1. Si6 Ta2 W1 in C222, (001) slab, 6.5 Å thick: GGA-PBE work function 4.14 eV